formula; case; functional; remark; ¹¹⁵In C_Q [MHz]; asymmetry ηQ of the quadrupole coupling tensor
low-density non-crystalline InGaZnO₄ (mass density 5.53 g/cm³); "In atom (bonded to 5 O; to 6 O without the defect; 2.52 Å from the defect) at interstitial H (charge -1; as a hydroxyl; nearest metals Zn at 2.4 Å, In at 2.5 Å, In at 2.5 Å, In at 2.6 Å and Ga at 2.9 Å)"; r2SCAN; "such values missed their lab check, which had only other elements; a learned potential made the glass; it may ionize in a larger cell; metals trap two of the electrons, and in HSE06 such forms are almost never as stable as charge +1"; 282; 0.72